{"compound": "(112̄0)-oriented MgHg₂S₂Se surface", "space_group": "P3m1, No. 156", "system": "slab thickness = 4.2 Å", "method": "PBEsol", "mean distance to the nearest neighbour [Å]": 2.388, "distance between the film's outermost nuclei [Å]": 2.868, "shortest distance between two atoms [Å]": 2.347}
{"compound": "(100)-oriented AgIn surface", "space_group": "C2/m, No. 12", "system": "slab thickness = 7.2 Å", "method": "WC", "remark": "doubtful", "density of states within about 0.2 eV of the Fermi level [states/eV per atom]": 0.475}